Simulation summary

Calculations on the reaction [C4H12NSi]* + Mo(PhEt)2 → [C4H12NSi]Mo(PhEt)* + PhEt (Mo(PhEt)2 = bis(ethylbenzene)molybdenum) at a full inhibitor layer of bis(dimethylamino)dimethylsilane (bound by SiMe2(NMe2)2 + H* → SiC4H12N* + C2H7N; 1.8 per nm²) on amorphous Al2O3 with 7.2×10¹⁴ OH/cm² (1.11 nm² cell) with r²SCAN+rVV10 (remark: not checked against measurements; from a constrained structure, not a true saddle; one patch of a glass that a learned potential made; the slab has a lower form) yield a saddle-point energy relative to the isolated reactants of 1.31 eV.

Calculations on Fe_Mo point defect in suspended monolayer 2H-MoTe2 with dielectric-dependent range-separated hybrid r²SCAN (remark: such values missed their lab check) yield an ε(0/-) − E_v of 1.28 eV, an E_c − ε(0/-) of 0.63 eV and a CTL (0/-1) w.r.t. vacuum of -4.12 eV.